r2SCAN+rVV10 predicts that the reaction C8H10N* + H2 → PhNMe2 + H* at a full inhibitor layer of N,N-dimethylaniline (bound by PhNMe2 → C8H10N* + ½ H2; 2.2 per nm²) on bare TiN(100) (1.78 nm² cell) has a H–C separation at the saddle point for the bond that forms of 1.51 angstrom, a H-H distance at the transition state, for a bond that the reaction breaks of 0.93 angstrom, a N–Ti separation at the saddle point for the bond that breaks of 2.42 angstrom, a C–Ti separation at the saddle point for the bond that breaks of 2.40 angstrom, a lower bound on the imaginary frequency of the transition state of 753 cm-1 and a zero-point energy of the transition state less that of the separated reactants of 0.10 eV. transition-state theory on r2SCAN+rVV10 predicts that tetrakis(dimethylamido)hafnium adsorbed on a full inhibitor layer of benzotriazole (bound by benzotriazole + OH* → C6H4N3* + H2O; 4.2 per nm²), less one molecule per cell, on amorphous HfO₂ with 6.7 OH/nm² (slab cell with a surface area of 1.19 nm²) (remark: not checked against measurements; one patch of a glass that a learned potential made; with estimated vibrations) has an Arrhenius desorption activation energy of the intact molecule at 250 °C of 0.68 eV, a log10 of the pre-exponential factor for molecular desorption in s⁻¹ at 250 °C of 19.1, a log10(k_des/s⁻¹) for molecular desorption at 150 °C of 11.0 and a log10(k_des/s⁻¹) for molecular desorption at 250 °C of 12.5. transition-state theory on rev-vdW-DF2//r2SCAN+rVV10 predicts that the reaction Hf(MeCp)2Me(OMe) → Hf(MeCp)2(OMe)* + Me* (Hf(MeCp)2Me(OMe) = methoxo(methyl)bis(methylcyclopentadienyl)hafnium) on H-covered Ru(0001) (1 ML, fcc sites) (A = 1.01 nm², P = 10 Pa) (remark: this method missed its lab check on sticking probabilities; another reaction may be faster; crowded by its periodic images; from a constrained structure, not a true saddle; with estimated vibrations) has a log10[k(250 °C)/s⁻¹] for the adsorbed precursor state reacting of 4.6. transition-state theory on rev-vdW-DF2//r2SCAN+rVV10 predicts that the reaction Ru(tmm)(CO)3 → C7H5O3Ru* + H* (by C-H scission; Ru(tmm)(CO)3 = tricarbonyl(trimethylenemethane)ruthenium) at a full inhibitor layer of butanethiol (bound by BuSH → C4H9S* + ½ H2; 6.1 per nm²), less one molecule per cell, on bare (110) face of tungsten (A = 1.48 nm², P = 10 Pa) (remark: not checked against measurements; the reference layer relaxed to a lower form; with estimated vibrations) has an Arrhenius activation energy for reaction from the adsorbed state (250 °C) of 1.64 eV, a log10[k(250 °C)/s⁻¹] for the adsorbed precursor state reacting of -5.5, a log10 k_r (reverse reaction, k_r in s⁻¹) at 250 °C of 2.9 and a base-10 logarithm of the reactive sticking coefficient, 250 °C of -19.6.